Computed values

## clean Cu(111), reaction [C6H6N]* + SiH3(NSi2H6) → NSi2H6* + [C6H6N]SiH3 at a full inhibitor layer of aniline (bound by aniline → C6H6N* + ½ H2; 5.4 per nm²), less one molecule per cell,, 1.48 nm² surface unit cell
rev-vdW-DF2//r²SCAN+rVV10 results
remark: not checked against measurements; other bonds change too; the by-product is still bonded
relative energy of the intermediate still holding the byproduct (separated reactants = 0): -0.07 eV

## methylated amorphous SiO2 (a model of SiOCH), with 2.8 Si-CH3 and 1.4 OH per nm², carrying the product of O-H* + Mo(PhEt)2 → O-Mo(PhEt)(PhEt·H)*, reaction Mo(PhEt)(PhEt·H)* + H2 → MoH(PhEt)(PhEt·H)* + H* (with that H on an atom that held the fragment), 1.45 nm² surface unit cell
optB88-vdW//r²SCAN+rVV10 results
remark: not checked against measurements; a product has no bond to the surface, and might desorb; one patch of a glass that a learned potential made; other bonds change too; the precursor's own reaction is doubtful; the slab may have a lower form
reaction energy from the separated reactants to the adsorbed products: -0.12 eV